Relaxed structures from a DFT study of S on O's site next to Zn on Ga's site in Ga2O3 (C2/m)

They can include metastable forms and reference structures, such as a clean host or a free molecule. Learned potentials proposed many of the starting structures, and made any amorphous part.

A periodic cell (Ga67O101SZn, charge +3), relaxed in HSE06:
170
Lattice="-3.3664 -4.563 -11.2802 -1.3865 -12.168 5.6401 -10.8923 6.084 -5.6401" pbc="T T T"
Ga -13.554 -1.502 -15.26
Ga -13.514 1.54 -15.228
O -13.078 -4.543 -13.557
O -13.074 -1.52 -13.491
O -13.09 1.547 -13.432
Ga -10.179 -3.045 -12.965
Ga -10.218 0.001 -12.945
O -9.214 -1.514 -12.672
Ga -13.392 -6.083 -12.455
Ga -13.427 -3.048 -12.377
Ga -13.422 -0.042 -12.312
O -11.525 -6.096 -11.782
O -11.527 -3.05 -11.685
O -5.383 -4.541 -11.635
O -11.548 -0.009 -11.62
O -13.58 -7.605 -11.043
O -13.561 -4.577 -11.024
O -7.424 -6.069 -10.895
O -7.457 -3.042 -10.908
O -13.589 -1.554 -10.906
Ga -11.661 -7.65 -10.388
Ga -11.653 -4.551 -10.379
Ga -11.729 -10.648 -10.249
Ga -5.536 -6.058 -10.196
Ga -5.56 -3.035 -10.238
Ga -11.707 -1.569 -10.226
Ga -11.706 1.398 -10.156
O -9.774 -7.606 -9.945
O -3.626 -6.052 -9.895
O -9.765 -4.566 -9.95
O -9.8 -1.538 -9.914
O -9.814 1.507 -9.912
Ga -8.807 -9.12 -9.607
Ga -8.782 -6.088 -9.65
Ga -8.797 -3.044 -9.613
Ga -8.822 -0.014 -9.617
O -11.936 -6.101 -9.313
O -12.09 -12.156 -9.078
O -12.068 -9.101 -9.124
O -5.877 -4.536 -9.058
O -12.047 -3.104 -9.11
O -5.962 -1.534 -9.115
O -5.906 -7.555 -9.028
O -12.065 -0.084 -9.03
O -12.052 2.898 -8.976
O -14.206 -7.384 -8.06
O -8.354 -0.02 -7.85
O -8.364 -12.15 -7.816
O -8.358 -9.121 -7.835
O -8.453 -6.095 -7.844
O -8.34 -3.056 -7.844
Ga -11.293 -6.095 -7.638
Ga -5.532 -1.541 -7.356
Ga -5.458 -10.609 -7.271
Ga -11.65 -9.13 -7.336
Ga -5.433 -7.578 -7.261
S -13.739 -6.081 -7.32
Ga -5.412 -4.543 -7.288
Ga -11.642 -3.072 -7.326
Ga -11.596 -0.049 -7.261
Ga -5.44 -13.633 -7.234
Ga -11.569 2.991 -7.203
O -10.629 4.559 -7.06
O -4.44 -12.121 -6.998
O -10.645 -10.629 -7.014
O -4.455 -9.104 -6.969
O -10.63 -7.628 -7.002
O -4.433 -6.063 -6.98
O -10.613 -4.566 -7.002
O -4.415 -2.99 -7.023
O -10.628 -1.58 -6.996
O -10.599 1.464 -6.974
Ga -8.72 -10.627 -6.678
Ga -8.685 -7.62 -6.668
Ga -8.665 -4.563 -6.682
Ga -8.707 -1.539 -6.7
Ga -8.693 1.506 -6.7
Ga -8.7 -13.663 -6.638
Ga -2.598 -3.18 -6.487
O -6.792 -13.667 -5.976
O -6.805 -10.627 -5.989
O -12.992 -9.029 -6.014
O -6.796 -7.601 -5.986
O -6.78 -4.578 -6.016
O -6.805 -1.544 -6.015
O -6.81 1.527 -6.015
O -8.875 -12.157 -5.281
O -8.877 -9.11 -5.284
O -8.866 -6.09 -5.276
O -8.855 -3.064 -5.292
O -8.846 -0.019 -5.299
O -8.862 3.044 -5.291
O -2.699 -4.631 -5.203
O -2.726 -1.714 -5.098
Ga -6.956 -0.008 -4.651
Ga -7.002 -12.155 -4.593
Ga -6.969 -9.12 -4.601
Ga -6.96 -6.108 -4.577
Ga -6.971 -3.073 -4.613
Ga -6.994 3.062 -4.607
Ga -13.143 -7.797 -4.403
O -4.914 -0.008 -4.364
O -5.07 -12.17 -4.301
O -11.247 -7.62 -4.311
O -11.258 -4.57 -4.331
O -5.057 -3.115 -4.272
O -11.204 -1.506 -4.296
O -11.189 1.548 -4.26
O -5.008 -15.184 -4.221
Ga -4.046 -13.664 -4.185
Ga -4.053 -10.674 -4.2
O -5.026 -9.16 -4.199
O -5.036 -6.142 -4.234
Ga -10.234 -3.049 -4.052
Ga -10.215 -9.133 -3.993
Ga -10.247 -6.092 -4.026
Ga -10.202 0.019 -4.032
Ga -4.016 -7.642 -3.938
Ga -4.073 -4.626 -3.924
Ga -4.141 -1.62 -3.823
O -7.364 -10.623 -3.473
O -7.199 -1.518 -3.489
O -7.217 1.5 -3.472
O -7.291 -7.626 -3.421
O -7.288 -4.584 -3.445
O -3.321 -10.872 -2.426
O -9.79 -6.098 -2.252
O -9.757 -3.064 -2.294
O -9.773 -9.132 -2.218
O -3.569 -4.563 -2.172
O -3.583 -7.639 -2.146
O -3.55 -1.522 -2.132
O -3.561 1.541 -2.141
Ga -6.917 -10.621 -1.716
Ga -6.818 -7.614 -1.653
Ga -6.798 -4.573 -1.683
Ga -6.779 -1.525 -1.714
O -5.972 -12.165 -1.548
O -5.816 -9.166 -1.38
O -5.824 -6.098 -1.361
O -12.019 -4.55 -1.422
O -5.807 -3.05 -1.395
O -5.801 0.003 -1.425
Ga -10.086 -7.605 -1.067
Ga -10.077 -4.574 -1.122
Ga -3.92 -6.055 -1.023
Ga -3.914 -3.05 -0.985
Ga -3.921 0.013 -0.979
Ga -3.996 -8.996 -0.849
O -2.106 -9.246 -0.383
O -8.188 -7.606 -0.384
O -8.176 -4.575 -0.425
O -2.048 -6.095 -0.329
O -2.028 -3.038 -0.303
Zn -4.654 -12.174 -0.232
O -10.242 -6.073 0.337
O -4.1 -7.545 0.437
O -4.084 -4.547 0.389
O -4.128 -10.458 0.539
Ga -2.208 -7.483 1.116
Ga -2.207 -4.503 1.099
Ga -2.263 -10.469 1.224
O -6.47 -9.066 1.368
O -6.455 -6.056 1.369
Ga -5.482 -7.558 1.712
Ga -5.547 -10.557 1.813
O -2.528 -12.171 2.094
O -2.557 -6.007 2.248
O -2.551 -8.986 2.28
Ga -2.1 -12.166 3.955

A periodic cell (Ga67O101SZn, charge +1), relaxed in HSE06:
170
Lattice="-3.3664 -4.563 -11.2802 -1.3865 -12.168 5.6401 -10.8923 6.084 -5.6401" pbc="T T T"
Ga -13.559 1.514 -15.256
O -13.092 -4.57 -13.487
O -13.104 -1.527 -13.496
O -13.107 1.513 -13.487
Ga -10.22 -3.046 -12.933
Ga -10.193 0.014 -12.936
O -9.22 -4.574 -12.648
O -9.226 -1.527 -12.639
Ga -13.449 -6.081 -12.323
Ga -13.452 -3.043 -12.34
Ga -13.415 -0.019 -12.328
O -11.573 -3.035 -11.653
O -11.555 -6.095 -11.645
O -11.544 0.001 -11.647
O -5.391 -4.562 -11.543
O -7.43 -6.098 -11.057
O -13.633 -7.621 -10.906
O -13.623 -4.571 -10.923
O -7.438 -3.093 -10.871
O -13.603 -1.521 -10.921
Ga -5.541 -2.895 -10.425
Ga -5.542 -6.217 -10.334
Ga -11.708 -10.644 -10.222
Ga -11.759 -7.617 -10.219
Ga -11.767 -4.539 -10.24
Ga -11.717 -1.516 -10.235
Ga -11.704 1.52 -10.249
Ga -8.939 -6.067 -10.003
O -9.853 -4.507 -9.98
O -9.826 -7.627 -9.927
O -3.701 -6.07 -9.867
O -9.799 -1.519 -9.906
O -9.807 1.511 -9.902
Ga -8.777 -9.128 -9.596
Ga -8.811 -3.029 -9.584
Ga -8.807 0.001 -9.624
O -12.049 -12.161 -9.064
O -12.07 -9.132 -9.069
O -5.828 -7.67 -9.108
O -12.064 -6.067 -9.091
O -12.068 -3.028 -9.074
O -5.906 -1.539 -9.113
O -12.064 0.006 -9.086
O -12.037 3.046 -9.099
O -6.362 -4.992 -8.7
S -7.701 -5.838 -8.14
O -8.357 -12.171 -7.857
O -8.276 -9.186 -7.859
O -8.329 0.035 -7.853
O -8.362 -2.967 -7.807
Ga -5.463 -10.659 -7.304
Ga -11.559 -9.103 -7.307
Ga -5.474 -7.639 -7.286
Ga -11.6 -6.072 -7.315
Ga -11.589 -3.026 -7.308
Ga -5.475 -1.526 -7.325
Ga -11.599 0.005 -7.314
Ga -11.561 3.033 -7.338
O -10.594 -7.565 -7.086
O -10.581 -4.554 -7.05
Ga -5.373 -4.59 -7.062
O -4.456 -3.047 -7.075
O -4.458 -12.17 -7.019
O -10.592 -10.637 -7.006
O -4.464 -9.148 -7.02
O -4.437 -6.127 -6.993
O -10.605 -1.506 -7.009
O -10.597 1.514 -7.022
O -10.614 4.562 -6.981
Ga -8.716 -13.66 -6.718
Ga -8.67 -10.645 -6.693
Ga -2.513 -3.042 -6.698
Ga -8.686 -1.45 -6.678
Ga -8.687 1.54 -6.677
Zn -8.71 -7.731 -6.517
Ga -8.734 -4.414 -6.532
O -6.796 -13.664 -6.072
O -6.782 -10.673 -5.99
O -12.916 -9.122 -6.015
O -12.93 -6.078 -6.004
O -6.785 -1.504 -6.002
O -6.794 1.536 -5.99
O -6.721 -7.615 -5.905
O -6.761 -4.497 -5.875
O -8.845 -12.204 -5.28
O -8.833 -5.981 -5.275
O -2.711 -4.551 -5.296
O -2.692 -1.521 -5.305
O -8.843 0.015 -5.281
O -8.863 3.056 -5.26
O -8.827 -9.254 -5.189
O -8.855 -2.988 -5.226
Ga -6.969 -12.12 -4.588
Ga -6.945 -9.115 -4.563
Ga -13.072 -7.604 -4.61
Ga -6.94 0.022 -4.607
Ga -6.964 3.051 -4.576
Ga -6.961 -6.082 -4.542
Ga -6.934 -3.023 -4.535
O -5.057 -12.183 -4.275
O -11.152 -7.609 -4.293
O -5.034 -6.069 -4.251
O -11.184 -4.561 -4.278
O -5.012 -3.028 -4.268
O -11.188 -1.519 -4.27
O -5.032 0.014 -4.264
O -11.175 1.504 -4.293
O -5.113 -15.242 -4.225
O -5.034 -9.131 -4.241
Ga -4.086 -13.706 -3.977
Ga -4.068 -10.661 -3.975
Ga -10.195 -9.147 -3.956
Ga -4.053 -7.602 -3.983
Ga -10.183 -6.077 -3.983
Ga -4.032 -4.56 -3.977
Ga -10.22 -3.036 -3.952
Ga -4.028 -1.501 -4.014
Ga -10.187 -0.006 -3.981
Ga -10.218 3.036 -3.979
O -7.271 -10.646 -3.406
O -7.328 -7.595 -3.398
O -7.295 -4.543 -3.383
O -7.301 -1.496 -3.446
O -7.292 1.522 -3.43
O -3.541 -1.506 -2.251
O -3.596 -13.697 -2.217
O -3.602 -10.66 -2.203
O -9.755 -9.113 -2.181
O -3.597 -7.605 -2.206
O -9.763 -6.081 -2.198
O -3.576 -4.575 -2.212
O -9.753 -3.045 -2.187
O -3.59 1.523 -2.191
Ga -6.87 -1.516 -1.684
Ga -6.826 -10.649 -1.634
Ga -6.84 -7.602 -1.634
Ga -6.834 -4.556 -1.617
O -5.855 -12.189 -1.374
O -5.848 -9.123 -1.351
O -5.847 -6.08 -1.357
O -5.845 -3.017 -1.368
O -12.011 -4.564 -1.336
Ga -3.939 -12.175 -1.051
Ga -3.933 -9.128 -1.057
Ga -3.914 -3.055 -1.12
Ga -3.934 -0.006 -1.092
Ga -10.074 -7.598 -1.033
Ga -3.941 -6.094 -1.042
Ga -10.079 -4.568 -1.039
O -2.04 -9.133 -0.376
O -2.046 -6.092 -0.371
O -8.2 -4.563 -0.351
O -2.025 -3.06 -0.412
O -8.19 -7.597 -0.346
O -4.095 -10.654 0.363
O -4.096 -7.61 0.358
O -10.252 -6.082 0.371
O -4.091 -4.553 0.352
Ga -2.206 -10.661 1.031
Ga -2.206 -7.623 1.028
Ga -2.201 -4.629 1.036
O -6.431 -9.118 1.387
O -6.43 -6.069 1.363
Ga -5.445 -7.589 1.648
Ga -5.434 -10.631 1.659
O -2.531 -12.177 2.215
O -2.543 -9.142 2.181
O -2.542 -6.123 2.199
Ga -2.059 -9.118 3.933
Ga -2.08 -12.175 3.99

A periodic cell (Ga67O101SZn, charge -1), relaxed in HSE06:
170
Lattice="-3.3664 -4.563 -11.2802 -1.3865 -12.168 5.6401 -10.8923 6.084 -5.6401" pbc="T T T"
Ga -13.58 1.522 -15.266
O -13.113 -4.558 -13.49
O -13.139 -1.507 -13.498
O -13.132 1.514 -13.489
Ga -10.209 -3.056 -12.928
Ga -10.216 -0.014 -12.934
O -9.198 -4.569 -12.685
O -9.223 -1.532 -12.645
Ga -13.43 -6.081 -12.332
Ga -13.462 -3.026 -12.343
Ga -13.478 0.002 -12.328
O -11.557 -6.079 -11.664
O -5.373 -4.522 -11.676
O -11.588 -3.001 -11.674
O -11.568 0.005 -11.649
O -7.367 -6.081 -11.076
O -13.595 -7.601 -10.923
O -13.604 -4.558 -10.922
O -7.457 -3.033 -10.913
O -13.623 -1.502 -10.92
Ga -5.582 -6.082 -10.252
Ga -5.549 -3.025 -10.26
Ga -11.719 -10.657 -10.223
Ga -11.736 -7.627 -10.222
Ga -11.739 -4.54 -10.234
Ga -11.722 -1.513 -10.246
Ga -11.722 1.52 -10.249
O -9.892 -7.72 -9.976
O -3.656 -6.082 -9.952
O -9.894 -4.449 -9.988
Zn -8.942 -6.084 -9.942
O -9.811 -1.505 -9.906
O -9.806 1.521 -9.913
Ga -8.817 -9.125 -9.607
Ga -8.821 -3.045 -9.619
Ga -8.816 0.003 -9.622
O -12.062 -12.182 -9.066
O -12.113 -9.157 -9.062
O -5.801 -7.639 -9.111
O -12.07 -6.082 -9.078
O -5.805 -4.525 -9.113
O -12.115 -3.01 -9.072
O -5.89 -1.507 -9.083
O -12.065 0.009 -9.082
O -12.041 3.042 -9.097
S -7.918 -6.089 -7.963
O -8.339 0.029 -7.853
O -8.35 -12.207 -7.837
O -8.35 -9.201 -7.825
O -8.349 -2.974 -7.839
Ga -5.443 -13.688 -7.301
Ga -5.45 -10.646 -7.294
Ga -11.599 -9.144 -7.308
Ga -5.504 -7.593 -7.295
Ga -11.566 -6.085 -7.318
Ga -5.502 -4.567 -7.299
Ga -11.6 -3.028 -7.315
Ga -5.45 -1.52 -7.305
Ga -11.598 0.005 -7.31
Ga -11.579 3.039 -7.324
O -4.455 -12.168 -7.01
O -10.611 -10.664 -7.002
O -4.482 -9.116 -7.002
O -10.606 -7.624 -7.009
O -4.498 -6.08 -6.994
O -10.606 -4.546 -7.014
O -4.477 -3.046 -7.013
O -10.606 -1.51 -7.014
O -10.592 1.516 -7.036
O -10.593 4.559 -7.038
Ga -8.695 -13.717 -6.671
Ga -8.687 -10.698 -6.681
Ga -2.564 -3.047 -6.702
Ga -8.682 -1.478 -6.694
Ga -8.687 1.533 -6.683
Ga -8.705 -7.708 -6.603
Ga -8.704 -4.465 -6.612
O -6.786 -13.683 -6.008
O -6.79 -10.672 -5.99
O -12.945 -9.135 -6.015
O -12.918 -6.085 -6.019
O -6.791 -1.496 -6.004
O -6.795 1.527 -6.001
O -6.754 -7.682 -5.897
O -6.757 -4.487 -5.903
O -8.851 -12.172 -5.271
O -2.724 -4.558 -5.28
O -8.857 -3.022 -5.26
O -2.698 -1.514 -5.307
O -8.845 0.001 -5.285
O -8.856 3.034 -5.274
O -8.856 -9.151 -5.248
O -8.842 -6.087 -5.215
Ga -6.944 -12.163 -4.594
Ga -6.93 -9.128 -4.557
Ga -13.092 -7.607 -4.615
Ga -6.936 -3.038 -4.565
Ga -6.95 0.002 -4.601
Ga -6.965 3.036 -4.582
Ga -6.969 -6.081 -4.543
O -5.017 -15.189 -4.296
O -5.027 -12.16 -4.266
O -11.182 -7.611 -4.278
O -11.178 -4.568 -4.274
O -5.028 -3.026 -4.256
O -11.18 -1.526 -4.272
O -5.038 0.008 -4.289
O -11.163 1.498 -4.3
O -5.021 -9.133 -4.226
O -5.051 -6.081 -4.236
Ga -4.04 -13.68 -3.983
Ga -4.033 -10.648 -3.968
Ga -10.209 -9.132 -3.963
Ga -4.053 -7.598 -3.966
Ga -10.2 -6.091 -3.958
Ga -4.062 -4.558 -3.978
Ga -10.204 -3.046 -3.969
Ga -4.039 -1.508 -4.019
Ga -10.186 -0.011 -3.986
Ga -10.223 3.04 -3.993
O -7.284 -10.647 -3.423
O -7.298 -7.611 -3.388
O -7.298 -4.552 -3.389
O -7.302 -1.513 -3.441
O -7.297 1.512 -3.431
O -3.526 -1.514 -2.281
O -3.594 -13.69 -2.211
O -3.585 -10.645 -2.193
O -9.735 -9.121 -2.198
O -3.605 -7.593 -2.186
O -9.748 -6.095 -2.191
O -3.595 -4.564 -2.205
O -9.734 -3.043 -2.205
O -3.59 1.518 -2.213
Ga -6.84 -1.518 -1.666
Ga -6.829 -10.648 -1.648
Ga -6.832 -7.602 -1.624
Ga -6.829 -4.549 -1.618
O -5.839 -12.168 -1.373
O -11.971 -4.558 -1.391
O -5.829 -3.026 -1.389
O -5.844 -9.128 -1.349
O -5.849 -6.079 -1.337
Ga -3.921 -12.17 -1.054
Ga -3.893 -3.016 -1.083
Ga -3.893 -0.023 -1.082
Ga -3.931 -9.12 -1.039
Ga -10.077 -7.606 -1.029
Ga -3.94 -6.069 -1.025
Ga -10.069 -4.57 -1.047
O -2.04 -9.123 -0.362
O -2.041 -6.095 -0.365
O -8.21 -4.599 -0.37
O -2.011 -3.081 -0.395
O -8.186 -7.616 -0.344
O -4.089 -10.649 0.365
O -4.096 -7.612 0.38
O -10.246 -6.101 0.367
O -4.091 -4.573 0.377
Ga -2.197 -10.649 1.034
Ga -2.191 -4.58 1.026
Ga -2.205 -7.609 1.052
O -6.435 -9.132 1.375
O -6.441 -6.104 1.392
Ga -5.437 -10.645 1.657
Ga -5.446 -7.612 1.67
O -2.523 -12.169 2.184
O -2.531 -9.133 2.204
O -2.528 -6.096 2.208
Ga -2.064 -12.166 3.959

A periodic cell (Ga67O101SZn, charge +3), relaxed in DD-r2SCAN (26.5% exact exchange):
170
Lattice="-3.3153 -4.5262 -11.2031 -1.3831 -12.0698 5.6015 -10.7797 6.0349 -5.6015" pbc="T T T"
Ga -13.361 1.524 -15.131
O -12.93 -4.508 -13.466
O -12.925 -1.508 -13.405
O -12.941 1.536 -13.35
Ga -10.073 -3.022 -12.881
Ga -10.109 -0.002 -12.864
O -9.107 -1.505 -12.595
Ga -13.251 -6.035 -12.369
Ga -13.284 -3.023 -12.295
Ga -13.278 -0.04 -12.235
O -11.4 -6.048 -11.698
O -5.314 -4.507 -11.557
O -11.402 -3.026 -11.605
O -11.421 -0.011 -11.546
O -13.443 -7.544 -10.967
O -13.424 -4.541 -10.948
O -7.343 -6.022 -10.832
O -7.377 -3.019 -10.844
O -13.45 -1.542 -10.842
Ga -11.544 -7.588 -10.319
Ga -11.535 -4.515 -10.309
Ga -11.608 -10.562 -10.187
Ga -5.497 -3.014 -10.175
Ga -11.585 -1.556 -10.163
Ga -5.474 -6.012 -10.134
Ga -11.585 1.39 -10.099
O -9.674 -7.544 -9.879
O -9.664 -4.53 -9.883
O -3.583 -6.006 -9.831
O -9.697 -1.526 -9.848
O -9.71 1.494 -9.848
Ga -8.682 -6.039 -9.59
Ga -8.697 -3.02 -9.551
Ga -8.721 -0.014 -9.557
Ga -8.708 -9.046 -9.547
O -11.825 -6.052 -9.246
O -11.954 -9.028 -9.064
O -5.908 -1.523 -9.062
O -11.975 -12.057 -9.022
O -5.849 -7.497 -8.974
O -5.823 -4.502 -9.002
O -11.932 -3.079 -9.05
O -11.949 -0.083 -8.978
O -11.935 2.873 -8.921
O -14.07 -7.328 -7.988
O -8.267 -12.055 -7.771
O -8.262 -9.05 -7.789
O -8.36 -6.046 -7.797
O -8.245 -3.03 -7.795
O -8.256 -0.02 -7.802
Ga -11.175 -6.046 -7.588
Ga -11.535 -9.061 -7.289
S -13.597 -6.033 -7.251
Ga -11.528 -3.044 -7.279
Ga -5.483 -1.531 -7.316
Ga -5.385 -13.524 -7.191
Ga -5.405 -10.526 -7.231
Ga -5.379 -7.518 -7.22
Ga -5.36 -4.508 -7.245
Ga -11.485 -0.046 -7.221
Ga -11.456 2.966 -7.161
O -4.39 -12.024 -6.956
O -10.533 -10.547 -6.976
O -10.518 -7.572 -6.961
O -10.502 -4.526 -6.961
O -4.369 -2.966 -6.985
O -10.518 -1.564 -6.957
O -10.521 4.522 -7.021
O -4.404 -9.032 -6.932
O -4.383 -6.015 -6.944
O -10.489 1.452 -6.935
Ga -8.617 -1.526 -6.656
Ga -8.603 1.494 -6.659
Ga -8.608 -13.554 -6.599
Ga -8.628 -10.545 -6.639
Ga -8.594 -7.561 -6.628
Ga -8.575 -4.526 -6.64
Ga -2.567 -3.148 -6.457
O -6.732 -10.544 -5.952
O -12.86 -8.963 -5.973
O -6.71 -4.544 -5.977
O -6.733 -1.532 -5.974
O -6.737 1.514 -5.975
O -6.72 -13.559 -5.937
O -6.724 -7.541 -5.949
O -8.79 -12.06 -5.256
O -8.79 -9.037 -5.259
O -8.771 -3.04 -5.263
O -8.76 -0.019 -5.269
O -8.779 3.018 -5.265
O -8.781 -6.042 -5.25
O -2.673 -4.593 -5.183
O -2.701 -1.705 -5.073
Ga -6.935 -12.059 -4.568
Ga -6.902 -9.047 -4.577
Ga -6.894 -6.058 -4.552
Ga -6.906 -3.049 -4.585
Ga -6.888 -0.008 -4.623
Ga -6.928 3.037 -4.582
Ga -13.02 -7.735 -4.379
O -5.021 -12.074 -4.269
O -11.141 -7.558 -4.286
O -11.153 -4.537 -4.305
O -11.097 -1.497 -4.269
O -4.868 -0.009 -4.338
O -4.963 -15.064 -4.194
Ga -4.012 -10.587 -4.165
O -4.982 -9.086 -4.174
O -4.99 -6.094 -4.211
O -5.012 -3.093 -4.245
O -11.083 1.532 -4.233
Ga -4.004 -13.556 -4.148
Ga -10.112 -9.059 -3.972
Ga -10.143 -6.044 -4.003
Ga -10.132 -3.028 -4.026
Ga -10.1 0.015 -4.007
Ga -10.086 3.033 -3.958
Ga -3.973 -7.58 -3.919
Ga -4.026 -4.591 -3.907
Ga -4.099 -1.611 -3.802
O -7.305 -10.538 -3.459
O -7.139 -1.506 -3.467
O -7.156 1.488 -3.452
O -7.232 -7.565 -3.404
O -7.228 -4.548 -3.425
O -3.298 -10.782 -2.394
O -9.661 -3.04 -2.28
O -9.673 -9.06 -2.209
O -9.691 -6.05 -2.243
O -3.531 -4.528 -2.166
O -3.543 -7.581 -2.141
O -3.507 -1.511 -2.126
O -3.518 1.526 -2.134
Ga -6.864 -10.535 -1.715
Ga -6.742 -4.538 -1.676
Ga -6.723 -1.515 -1.705
O -5.922 -12.068 -1.552
Ga -6.764 -7.553 -1.65
O -5.766 -9.094 -1.38
O -5.771 -6.051 -1.361
O -11.907 -4.516 -1.42
O -5.753 -3.026 -1.393
O -5.748 0.002 -1.424
Ga -9.994 -7.544 -1.066
Ga -9.985 -4.54 -1.117
Ga -3.886 -6.01 -1.022
Ga -3.878 -3.028 -0.986
Ga -3.885 0.011 -0.979
Ga -3.961 -8.931 -0.859
O -2.087 -9.166 -0.38
O -8.115 -7.545 -0.384
O -8.103 -4.539 -0.422
O -2.031 -6.045 -0.331
O -2.011 -3.015 -0.305
Zn -4.633 -12.076 -0.227
O -10.156 -6.024 0.324
O -4.071 -7.486 0.419
O -4.055 -4.512 0.376
O -4.1 -10.371 0.526
Ga -2.197 -7.429 1.097
Ga -2.195 -4.471 1.083
Ga -2.254 -10.387 1.21
O -6.421 -8.99 1.355
O -6.405 -6.006 1.356
Ga -5.431 -7.495 1.691
Ga -5.501 -10.468 1.795
O -2.524 -12.074 2.073
O -2.55 -5.963 2.224
O -2.543 -8.915 2.259
Ga -2.099 -12.07 3.919

A periodic cell (Ga67O101SZn, charge +1), relaxed in DD-r2SCAN (26.5% exact exchange):
170
Lattice="-3.3153 -4.5262 -11.2031 -1.3831 -12.0698 5.6015 -10.7797 6.0349 -5.6015" pbc="T T T"
Ga -13.397 1.5 -15.147
O -12.937 -4.536 -13.392
O -12.949 -1.516 -13.401
O -12.952 1.499 -13.391
Ga -10.106 -3.024 -12.84
Ga -10.079 0.011 -12.844
O -9.11 -4.54 -12.559
O -9.115 -1.517 -12.55
Ga -13.302 -3.02 -12.252
Ga -13.301 -6.033 -12.234
Ga -13.266 -0.02 -12.241
O -11.423 -6.047 -11.557
O -11.443 -3.011 -11.566
O -11.413 0 -11.561
O -5.32 -4.527 -11.458
O -7.344 -6.052 -10.979
O -13.489 -7.56 -10.832
O -13.48 -4.535 -10.849
O -7.353 -3.071 -10.795
O -13.459 -1.51 -10.848
Ga -5.474 -6.166 -10.258
Ga -5.475 -2.88 -10.342
Ga -11.581 -10.559 -10.151
Ga -11.644 -4.503 -10.167
Ga -11.591 -1.504 -10.163
Ga -11.578 1.507 -10.177
Ga -11.635 -7.558 -10.146
O -9.722 -7.571 -9.857
Ga -8.848 -6.02 -9.944
O -9.749 -4.468 -9.909
O -3.649 -6.021 -9.795
O -9.694 -1.506 -9.832
O -9.7 1.498 -9.828
Ga -8.703 0.001 -9.554
Ga -8.673 -9.055 -9.527
Ga -8.71 -3.004 -9.515
O -11.927 -12.064 -8.999
O -11.95 -9.062 -9.003
O -5.758 -7.611 -9.042
O -11.943 -6.019 -9.025
O -11.949 -3.003 -9.008
O -5.843 -1.53 -9.044
O -11.944 0.006 -9.02
O -11.916 3.021 -9.034
O -6.282 -4.948 -8.649
S -7.619 -5.791 -8.091
O -8.255 -12.075 -7.799
O -8.174 -9.114 -7.803
O -8.262 -2.942 -7.752
O -8.228 0.033 -7.796
Ga -5.406 -10.575 -7.252
Ga -11.441 -9.031 -7.254
Ga -11.483 -6.022 -7.262
Ga -11.473 -3.002 -7.255
Ga -5.415 -1.513 -7.271
Ga -11.482 0.004 -7.262
Ga -11.445 3.007 -7.285
Ga -5.414 -7.582 -7.235
O -4.403 -12.074 -6.97
O -10.476 -10.553 -6.958
O -4.407 -9.077 -6.97
O -10.479 -7.504 -7.039
Ga -5.308 -4.551 -7.016
O -10.467 -4.516 -7.002
O -4.397 -3.019 -7.023
O -10.49 -1.494 -6.961
O -10.482 1.5 -6.975
O -4.382 -6.08 -6.946
O -10.5 4.524 -6.934
Ga -8.619 -13.552 -6.666
Ga -8.575 -10.56 -6.642
Ga -2.475 -3.017 -6.648
Ga -8.591 -1.439 -6.627
Ga -8.592 1.526 -6.627
Zn -8.614 -7.667 -6.473
Ga -8.637 -4.379 -6.485
O -6.72 -13.556 -6.018
O -12.78 -9.05 -5.968
O -12.795 -6.03 -5.956
O -6.707 -1.493 -5.952
O -6.704 -10.589 -5.942
O -6.644 -7.555 -5.86
O -6.717 1.523 -5.942
O -6.684 -4.459 -5.837
O -2.681 -4.515 -5.26
O -2.659 -1.51 -5.268
O -8.756 -12.107 -5.242
O -8.738 -9.181 -5.156
O -8.741 -5.931 -5.24
O -8.765 -2.962 -5.191
O -8.752 0.015 -5.245
O -8.772 3.03 -5.225
Ga -6.897 -12.027 -4.553
Ga -12.943 -7.543 -4.575
Ga -6.868 0.022 -4.572
Ga -6.874 -9.044 -4.53
Ga -6.888 -6.034 -4.51
Ga -6.862 -2.998 -4.504
Ga -6.892 3.026 -4.542
O -11.041 -7.548 -4.259
O -11.062 1.49 -4.26
O -5.059 -15.123 -4.188
O -5.005 -12.088 -4.238
O -4.983 -9.059 -4.205
O -4.982 -6.02 -4.217
O -11.072 -4.525 -4.243
O -4.959 -3.004 -4.231
O -11.077 -1.507 -4.235
O -4.978 0.013 -4.227
Ga -4.005 -7.542 -3.953
Ga -10.075 -6.029 -3.954
Ga -3.977 -1.49 -3.982
Ga -4.036 -13.598 -3.945
Ga -4.02 -10.577 -3.945
Ga -10.088 -9.074 -3.925
Ga -3.982 -4.524 -3.945
Ga -10.111 -3.012 -3.921
Ga -10.077 -0.008 -3.949
Ga -10.11 3.01 -3.949
O -7.204 -10.564 -3.379
O -7.261 -7.535 -3.373
O -7.227 -4.506 -3.359
O -7.235 -1.484 -3.421
O -7.225 1.509 -3.402
O -3.549 -13.586 -2.199
O -3.556 -10.575 -2.186
O -9.65 -9.041 -2.165
O -3.552 -7.544 -2.188
O -9.66 -6.033 -2.182
O -3.531 -4.54 -2.193
O -9.649 -3.021 -2.169
O -3.495 -1.495 -2.231
O -3.544 1.509 -2.172
Ga -6.811 -1.505 -1.672
Ga -6.763 -10.564 -1.62
Ga -6.777 -7.541 -1.621
Ga -6.772 -4.519 -1.604
O -5.794 -12.09 -1.363
O -5.786 -2.992 -1.358
O -5.789 -9.05 -1.341
O -5.788 -6.031 -1.349
O -11.894 -4.529 -1.326
Ga -3.873 -3.033 -1.107
Ga -3.892 -0.008 -1.08
Ga -3.897 -12.077 -1.04
Ga -3.893 -9.055 -1.046
Ga -9.976 -7.538 -1.023
Ga -3.901 -6.046 -1.032
Ga -9.982 -4.533 -1.029
O -2.018 -9.06 -0.366
O -2.023 -6.045 -0.363
O -2.002 -3.038 -0.402
O -8.11 -7.537 -0.337
O -8.121 -4.528 -0.343
O -4.055 -4.516 0.349
O -4.06 -10.569 0.361
O -4.061 -7.549 0.355
O -10.158 -6.035 0.367
Ga -2.188 -10.575 1.027
Ga -2.188 -7.563 1.024
Ga -2.181 -4.592 1.03
O -6.375 -9.045 1.384
O -6.374 -6.021 1.36
Ga -5.391 -7.529 1.641
Ga -5.38 -10.546 1.653
O -2.519 -12.079 2.203
O -2.531 -9.07 2.171
O -2.529 -6.074 2.186
Ga -2.054 -9.046 3.911
Ga -2.075 -12.078 3.966
